Calculated properties

K2Mn5O10 in C2/m by r²SCAN => net magnetic moment μ 0.00 Bohr magnetons per atom
Na2ReCl6 in P-31m by r²SCAN+rVV10 => site magnetic moment (max.) 1.84 Bohr magnetons, saturation magnetisation μ_0M_s 0.00 T, lowest energy among non-FM spin configurations, referenced to FM -8.7 meV per magnetic atom
Ca4PbO5 in C2/m by HSE => calculated smallest direct gap 3.55 eV
LaOsGe3 in I4mm by r²SCAN => K0 108 GPa
TaRu in P4/mmm by GGA-PBE => formation energy from the elements -0.31 eV/atom
SCl4 in C2/m by r²SCAN+D4 => calculated smallest direct gap 1.72 eV
A-site-ordered perovskite EuCu3Mn4O12 by r²SCAN => formation energy from the elements -1.84 eV/atom
Ag2SiSe3 in Cc by HSEsol => net magnetic moment μ 0.00 Bohr magnetons per atom
LiNiCrF6 in P42nm by r²SCAN => volume 10.6 Å3/atom
PbCd2F6 in Immm by PBE0 => formation energy from the elements -2.34 eV/atom
BeAlF5 in P4/n by HSE => calculated smallest direct gap 10.87 eV
Li3BiHgS4 in Cm by r²SCAN+rVV10 => volume 20.6 Å3/atom
ZnCo2F6 in Immm by r²SCAN+rVV10 => density 5.42 g/cm^3, decomposition energy ΔEd (compound minus competing phases) 52 meV/atom, cohesive energy 4.21 eV/atom
Fe2Os(CN)6 in P-31m by r²SCAN => calculated band-gap energy 0.94 eV
Cs2PbSn in C2/c by HSE => calculated band-gap energy 1.37 eV
Rb2MnClF4 in P4/mmm by r²SCAN+U => net magnetic moment μ 0.00 Bohr magnetons per atom